Simulation summary

DD-RSH-CAM gives BaAgBSe3 (C2/m) (at 6 GPa) a calculated band gap of 1.80 eV. HSE06 gives Hf₄InB₂P (P6̄m2) a calculated band gap of 0.00 eV.